DFT results

[PBEsol+D3] ordered Ba0.25Ca0.75O in No. 221, lattice fixed to that of SrCa3O4: bulk modulus = 149 GPa
[SCAN] HgCd2SSe2 in No. 8: calculated band gap = 0.43 eV
[PBE0] AlGa3Te3Se in No. 8, +1% biaxial (001) strain at constant perpendicular cell length: calculated smallest direct gap = 1.982 eV
[PBEsol] SrAgSb in No. 187: calculated band gap = 0.00 eV
[SevenNet-l3i5 (machine-learned potential)] Sc6Ru3Pd2 in Immm: shear modulus (Hill average) = 23.25 GPa, Young's modulus (Hill average) = 64.93 GPa, Poisson's ratio (Hill average) = 0.397, longitudinal speed of sound in a polycrystal = 4.624 km/s, transverse speed of sound in a polycrystal = 1.914 km/s, elastic Debye temperature = 242.9 K
[GW (G0W0@PBE)] wurtzite GeC in P63mc, -0.75% biaxial strain in the (0001) plane: calculated band gap = 3.12 eV
[r2SCAN] La3AuN3 in No. 123, +0.75% [100] uniaxial strain: lattice constant c = 9.096 Å, density = 8.394 g/cm³, mean distance to the nearest neighbour = 2.339 Å, shortest distance from N to its first shell of neighbours = 2.091 Å, longest distance from N to its first shell of neighbours = 2.670 Å, mean transverse strain = -0.196 %
[MACE-MPA-0 (machine-learned potential)] Ba2LuWO6 in P4/mmm, -2% uniaxial strain along [100]: volume = 15.0 Å³/atom
[PET-OMAD-S (machine-learned potential)] GaAl4AsSb4 in No. 44: volume = 27.7 Å³/atom
[r2SCAN] Mn2Rh3Ge in P63/mmc (remark: not the ground state): transverse speed of sound in a polycrystal = 2.612 km/s, elastic Debye temperature = 353.0 K
[HSE06] ordered Al1.5Ga0.5Se3 in No. 8, +3% (001) biaxial strain (remark: doubtful): electron effective mass = 0.28 m_e
[HSE06] BaF2 in P63/mmc, at 12 GPa: electron effective mass = 0.53 m_e
[LDA] Mg4PdCu3 in No. 123 (remark: doubtful: it includes the strain energy of another functional's geometry): formation energy = -0.23 eV/atom
[LDA] SnO in Pmn21, -0.5% biaxial strain in the (100) plane: calculated smallest direct gap = 2.009 eV [experimental value: unstrained SnO (P4/nmm): smallest direct gap 2.5 eV]
[SOGGA11] Sc2O3 in No. 12: hole mass (harmonic mean over directions) = 2.709 m_e
[PBEsol] CoPdGe2Si2 in No. 166: formation energy = -0.29 eV/atom